Formula & Space group & Case & Functional & Remark & Result \\
\hline
commensurately grown Si$_{0.5}$Ge$_{0.5}$ on the (001) surface of silicon & - & Si atom (bonded to 4 Si at 2.35 to 2.62 Å; 2.1 Å from the defect's centre; 0.7 Å into the Si from the interface) at a Si vacancy (charge -2; 2.0 Å into the Si from the interface) in a stack & HSE06 hybrid DFT & one small model of the interface & ground-state IAO charge of Si -0.09 e \\
atomic O on the Ni-terminated δ-Ni2Si(100) surface & - & lattice parameters ordered b < a < c, 1.9 atoms nm⁻² O, most stable position & rev-vdW-DF2 & - & maximum atomic displacement d$_{max}$ in the host 0.16 Å; elastic strain energy stored in the host lattice 0.26 eV \\
the first transition state in the aqueous cleavage of the Si-O bond of SiF3-OSiH3 (a cluster model of SiO2) by HF & - & no further explicit waters, etchant at 1 mol/L, associative path; at this point: Si-F forms and H transfer & B3LYP-D4/C-PCM & - & Si-O bond distance (bond to the leaving group) 1.688 Å; magnitude of the imaginary wavenumber 1090 cm-1; interatomic distance r(Si-F) for the developing bond 1.970 Å; ∠(incoming group···central atom–leaving group) 72 degrees \\
AlP (F-43m) at a substitutional Se doping level of 7.6×10²⁰ cm⁻³ (P-site dopant fraction x = 3.12%) & - & neutral dopants in a periodic supercell, undoped r2SCAN lattice parameters, without SOC & TASK on r2SCAN geometries & the same calculation in HSE06 missed its lab check & computed electron-induced band gap change in the pristine host (jellium model, equal carrier density) -0.049 eV; conductivity effective mass of the undoped host with an equal electron concentration in jellium 0.400 m_0; unscreened Drude plasma energy with the dopants replaced by jellium at the same free-electron density 1.62 eV \\
hydroxylated α-Al$_2$O$_3$(0001) slab with a terminal OH density of 5.1 nm⁻² and a bridging OH density of 5.1 nm⁻² & - & etch step *Al + *OH + HCl(g) + H2O(g) → *Al-Cl + H2O(g) + H2O(g) (HCl turning OH into H2O, with H2O as the proton's relay), 1.37 nm² surface cell & RPBE//r2SCAN+rVV10 & not checked against measurements & E(slab with both reactants co-adsorbed) − E(slab) − ΣE(isolated molecules) -0.13 eV; energy of the separated products relative to the separated reactants -0.19 eV; reaction energy E$_{rxn}$ (separated reactants to separated products, best of the sites sampled) -0.28 eV; reaction energy from separated reactants to adsorbed products -0.85 eV; energy to remove the two co-adsorbed product molecules to the gas phase 0.66 eV \\
tetragonal BaTiO$_3$(001) thin film (space group P4mm) with chromium (001) top and bottom electrodes shorted together & - & 16 cation planes thick, ending in TiO2 below and BaO above, bcc Cr strained to fit the film, abrupt single-domain model & r2SCAN+rVV10 & not checked against measurements & lower principal epitaxial strain of the electrode on the film (tensile positive) -0.6 %; highest eigenvalue of the in-plane strain tensor of the electrode matched to the film (tension positive) -0.6 % \\
(101)-oriented alpha-cristobalite SiO$_2$ with 4.9 Q3 Si-OH surface sites per nm² & - & band of the bend of OH bonded to Si (mixed with the Si-O stretch of OH bonded to Si; 3 modes per cell) at the reacting site after the step Al-O-H* + HfCl4 → Al-O-HfCl3* + HCl (earlier: AlMe3 monomer binds at O-H and loses Me as CH4, then H2O replaces the grafted group's Me with OH, releasing CH4 (twice)), cell area 1.6 nm² & DFT (PBEsol) & not checked against measurements; the product may have lower forms & integrated IR absorption intensity per cell, polarised along the surface normal 220 km/mol \\
AlIr & No. 221 & La diffusing by the vacancy mechanism, on the Al sublattice, in a pair with one Al vacancy & r2SCAN meta-GGA & this method missed its lab check; the ideal crystal is unstable in this method; an upper bound & activation energy for diffusion with a frozen-in vacancy concentration 1.93 eV \\
H$_2$O* + F* → HF* + OH* on Ru(0001) predosed to 11.8 F per nm² & - & surface cell area 1.02 nm² & optB88-vdW//rev-vdW-DF2 & the same calculation in rev-vdW-DF2 missed its lab check on clean surfaces' barriers & transition-state energy relative to the separately adsorbed reactants 1.03 eV \\
β-Si$_3$N$_4$(10$\bar{1}$0) after N → 3 Br substitution at 4.5 sites/nm² on the clean surface & - & reaction N(surface) + 3 HBr(g) → 3 Br(surface) + NH3(g), 1.32 nm² surface cell & rev-vdW-DF2//r2SCAN+rVV10 & not checked against measurements; a rebuilt layer, which a real surface needn't reach & coverage-averaged reaction energy, 0 → this coverage -3.49 eV; average ΔE of reaction over the coverage range from 3.0 per nm² to the present coverage -3.26 eV \\
SiH2(NHtBu)2 adsorbed on chlorinated rutile TiO2(110), with 2.6 terminal Cl and 2.6 bridging Cl per nm² & - & molecular adsorption, coverage 0.44 nm⁻² & RPBE-D3//r2SCAN+rVV10 & not checked against measurements; depends on the slab's thickness; at best metastable, as a reacted form is lower in r2SCAN+rVV10; a bond of the surface opens & ΔE$_{ads}$ (negative means binding) -1.27 eV \\
non-crystalline InGaZnO$_4$ & - & reaction Ga-O + NH3 → Ga-NH2 + H-O of one molecule with one Ga-O bond, at one 2 Å bond picked for a low transition state, with the attacked Ga bonded to 5 O, and the leaving O to 2 Ga and 2 In at angles of 93°, 100° and 121° to the bond, at the transition state & r2SCAN+rVV10 & a learned potential made the glass; other bonds change too; the attacked bond doesn't fully break & r(Ga_attacked–O_leaving) 2.33 Å; interatomic distance from the attacked Ga center to the N of the reacting molecule 2.33 Å; d(N_molecule–H_transferred) 1.66 Å; internuclear distance r from the migrating H to the leaving-group O 1.00 Å \\
bare Co(0001) & - & ordered monolayer of the carboxylic acid C11H5F17O2 (R-COOH → RCOO* + ½ H2, R = 1H,1H,2H,2H-perfluorodecyl), 3.17 molecules per nm², 1 per cell & r2SCAN+rVV10 on rev-vdW-DF2 geometries & not checked against measurements; uncertain by about 0.2 μB & change in spin moment of the ferromagnetic slab upon adsorption 0.5 μB per molecule \\
NiSi & No. 62 & free-standing (001) slab, 1.11 nm thick,, conduction along [100] at 300 K, slab of 16 atomic layers cleaved to leave Si 0.59 Å above the underlying Ni plane on each face, ordered array of 5.9 N adatoms per nm² on the upper face & RPBE on rescaled r2SCAN geometries & not checked against measurements & G$_{ball}$/W (ΔE$_F$ = -0.2 eV) 5.45 G₀/nm; G$_{ball}$/W (ΔE$_F$ = -0.1 eV) 5.85 G₀/nm; G$_{ball}$/W (ΔE$_F$ = +0.1 eV) 6.16 G₀/nm; G$_{ball}$/W (ΔE$_F$ = +0.2 eV) 6.80 G₀/nm \\
non-crystalline Hf$_2$Si$_2$O$_5$N$_2$ & - & one triplet O2 molecule, static, min.-energy site, 1 cell, d(center–nearest atom) = 2.46 Å in pristine glass, min. contact d(O···O) = 2.52 Å & r2SCAN+rVV10 & a learned potential made the glass; the search can miss sites where the gas takes an electron or reacts & ω$_{harm}$ of the guest (highest mode, fixed host) 1550 cm-1; harmonic wavenumber ν̃ of the 2nd highest guest mode in a rigid glass matrix 280 cm-1; harmonic vibrational frequency of the guest's 3rd highest mode with the glass atoms frozen 230 cm-1; 4th highest harmonic frequency from the guest-only partial Hessian 210 cm-1; 5th highest harmonic frequency from the guest-only partial Hessian 150 cm-1; 6th highest harmonic frequency from the guest-only partial Hessian 120 cm-1 \\
bare tetragonal SrTiO3(001), SrO-ended & - & ordered monolayer of the phosphonic acid C6H7O3P (R-PO(OH)2 → RPO3H* + H*, R = phenyl, H* on a surface anion), molecular coverage 2.2 nm⁻², 2 per periodic cell & rev-vdW-DF2 & this kind of calculation missed its lab check; such tilts were far too large; protons moved, so the layer isn't quite the equation's product; includes a rearrangement of the surface & average tilt of the tails away from the perpendicular to the surface 29.5 degrees \\
Si2N2O & Cmc21 & sinoite structure, axes c < b < a, in shear on (100) along [001], other stresses relaxed & r2SCAN meta-GGA & - & separation of the silicon–oxygen neighbours most extended by the load when sheared to 17.5% strain 1.643 Å; separation of the silicon–oxygen neighbours most extended by the load when sheared to 21% strain 1.650 Å; separation of the silicon–oxygen neighbours most extended by the load when sheared to 24.5% strain 1.659 Å; separation of the silicon–oxygen neighbours most extended by the load when sheared to 28% strain 1.670 Å; separation of the silicon–oxygen neighbours most extended by the load when sheared to 31.5% strain 1.686 Å; separation of the silicon–oxygen neighbours most extended by the load when sheared to 32.4% strain 1.692 Å \\
shorted capacitor of wurtzite Al0.67Sc0.33N (0001) on Mo(110) and under Ti-ended TiN(111) & - & 8 cation planes thick, ordered alloy with zigzag chains of the rarer cation, bcc Mo and rock-salt TiN strained to fit the film, abrupt single-domain model & RPBE on r2SCAN+rVV10 geometries & not checked against measurements; the top electrode is strained by up to 5.6%; such voltages were far off in lab checks, mostly with the wrong sign & internal bias voltage at zero displacement field (top minus bottom electron barrier height) -0.03 V \\
MgO & - & vacant O site (Va$_{O}$), spin state with total moment 0 μB for defect charge +2 and 1 μB for defect charge +1 & HISS & such barriers missed their lab check, and real ones can be far lower & classical barrier for electron capture at charge state +2 (configuration-coordinate diagram) 2.09 eV; Marcus-theory energy barrier to electron capture, initial charge +2 2.00 eV; height of the crossing point above the initial-state minimum in the configuration coordinate diagram, hole capture at q = +1 0.72 eV; Marcus barrier height for hole trapping at the defect with charge +1 0.66 eV \\
a-InGaZnO (In:Ga:Zn = 5:1:6) & - & In atom (bonded to 5 O; 3.46 Å from the defect) at interstitial H (charge -1; as H on metal; nearest metals Zn at 1.6 Å, In at 2.0 Å, Zn at 2.4 Å, Zn at 2.6 Å and Zn at 3.2 Å) & HSE06 on r2SCAN geometries & such values missed their lab check, which had only other elements; a learned potential made the glass; usually not the lowest form at this charge; includes a lasting rearrangement of the glass; the sign means little, as η is near 1 & C_Q(¹¹⁵In) -158 MHz \\
amorphous HfO2 with 6.7 F per nm² & - & intact adsorbed EtSH, coverage 0.84 per nm² & r2SCAN on r2SCAN+rVV10 geometries & one small patch, and a learned potential made the glass; the surface is metastable, as it has a lower form & ΔVL on adsorption with respect to the adsorbate-free substrate -0.67 eV \\
aqueous cleavage of the Si-O bond of Si(C(CH3)3)(CH3)2-OSiH3 (a cluster model of a silylated oxide or low-k film) by HF & - & 1 M etchant, +3 explicit H2O, direct reaction, no adduct formed & B3LYP-D4/C-PCM & this method missed its lab check & ΔG at 25 °C from the lower to the upper of the two points defining the ωB97M-V barrier 136.1 kJ mol⁻¹ \\
Ir(111), with a quarter layer of O in fcc hollows (2×2) & - & surface Ir atom (bonded to 9 Ir, and to Cl of the adsorbate; 1.2 Å below the adsorbate-free surface's top heavy atom) beside intact adsorbed GeCl4, coverage 0.98 per nm² & r2SCAN on r2SCAN+rVV10 geometries & at best metastable, as a reacted form is lower & net Bader charge of the iridium atom in the ground state 0.09 e; Ir Bader charge (core-hole state, incl. hole charge) -0.08 e \\
In$_{0.5}$Ga$_{0.5}$As(110) (clean surface) & - & surface In atom (bonded to 3 As, and to F of the adsorbate; 0.4 Å below the adsorbate-free surface's top heavy atom) beside reacted NF3 (split into F2N (on As) and F (on Ga and In)), coverage 0.69 × 10¹⁴ cm⁻² & HSE06 ΔSCF on r2SCAN+rVV10 geometries & its lab check passed, but had no case like this; the alloy is an ordered stand-in; its calibration, in a metal, may not carry over; other products may be lower & In 3d5/2 core ionization energy (relative to the vacuum level of the surface with no adsorbate, calibrated using one experimental peak) 449.33 eV \\
additional silicon atom in the amorphous W$_{39}$Si$_{23}$N$_{38}$ matrix & - & initially placed in the largest voids and relaxed, averaged over sites & r2SCAN meta-GGA & a learned potential made the glass & atoms-in-molecules (AIM) charge on Si at the saddle of the easiest diffusion jump 1.16 e; Bader volume of Si at the transition state of the easiest hop 11.5 Å3; local moment on the Si atom at the top of the lowest migration barrier 0 μB; closest-atom distance from Si at the transition state of the lowest-barrier diffusion hop 1.72 Å \\
amorphous Ga$_2$O$_3$ (a-Ga$_2$O$_3$) & - & Ga atom (bonded to 4 O; 3.08 Å from the defect) at interstitial H (charge -1; as H on metal; nearest metals Ga at 1.6 Å, Ga at 2.0 Å, Ga at 3.1 Å, Ga at 3.6 Å and Ga at 3.6 Å) & LAK on r2SCAN geometries & such values missed their lab check; a learned potential made the glass; usually not the lowest form at this charge & ⁷¹Ga quadrupole coupling C_Q (eQV_zz/h) -20.7 MHz \\
[1$\bar{1}$00] symmetric tilt grain boundary with (11$\bar{2}$1) boundary plane in hcp Ti & - & T = 0 K, tension ⊥ GB, fixed transverse cell, 36-site bicrystal, min. width 5.1 Å, GB–GB distance 13 Å, E$_{cut}$ = 450 eV & r2SCAN meta-GGA & a lower structure of the boundary may exist; the cell's two boundaries interact & average of the two in-plane normal stresses at the normal-stress maximum, tension positive 13.6 GPa; tangential stress on the boundary plane at the peak normal stress 0.0 GPa \\
surface reaction SiH$_2$I$_2$* → SiHI$_2$* + H* on CsCl-type RuSi (110), Ru/Si-terminated, carrying 7.2 Cl per nm² beforehand & - & surface cell area 0.97 nm² & harmonic transition-state theory on rev-vdW-DF2 & this method missed its lab check on clean surfaces' barriers; the layer rearranges into a higher form than its reference, and a lower one may exist; the surface itself rearranges & log10 of the reverse rate coefficient in s⁻¹ per surface site at 300 °C, for unit coverages of the reacting species 6.2 \\
amorphous In-Ga oxide (In:Ga = 2:1) & - & In atom (bonded to 5 O; 3.66 Å from the defect) at an O vacancy holding one H (charge -1; as H on metal; the missing O was bonded to 2 In and 1 Ga; nearest metals Ga at 1.9 Å, In at 2.2 Å, In at 2.3 Å, In at 3.0 Å and In at 3.6 Å) & LAK on r2SCAN geometries & such values missed their lab check, which had only other elements; a learned potential made the glass; it may ionize in a larger cell; metals trap two of the electrons, and in HSE06 such forms are almost never as stable as charge +1; includes a lasting rearrangement of the glass & C_Q(¹¹⁵In) -271 MHz \\
a-InGaZnO (In:Ga:Zn = 1:1:4) & - & O atom (bonded to 2 In and 2 Zn; 3.43 Å from the defect) at an O vacancy holding one H (charge -1; as H on metal; the missing O was bonded to 1 In and 2 Zn; nearest metals Zn at 1.6 Å, Zn at 1.8 Å, In at 1.8 Å, In at 2.8 Å and Zn at 2.8 Å) & r2SCAN meta-GGA & such values missed their lab check; a learned potential made the glass; metals trap two of the electrons, and in HSE06 such forms are almost never as stable as charge +1 & ¹⁷O quadrupolar coupling constant C_Q -2.95 MHz; quadrupolar asymmetry 0.65 \\
a 3-atom Co cluster on bare Si(100), with buckled dimers (p(2×2)) & - & lowest flat-lying form & r2SCAN+rVV10 & an atom lies within the surface; the flat form isn't level & Bader net charge on the supported cluster (positive = electron-deficient) -0.69 e; cluster net spin magnetic moment from Hirshfeld analysis 4.0 μB; cluster adhesion energy referenced to the unrelaxed gas-phase cluster in its supported shape (positive means bound) 8.58 eV \\
SiHCl$_3$(ads) → SiHCl$_2$(ads) + Cl(ads) on clean Si-terminated ZrSi$_2$(021), axes c < a < b & - & - & harmonic transition-state theory on RPBE//rev-vdW-DF2 & the saddle is mainly another motion than the bond's breaking & log10 of the reverse rate coefficient in s⁻¹ per surface site at 300 °C, for unit coverages of the reacting species -2.5; log10 of the reactive sticking coefficient at 300 °C -11.5 \\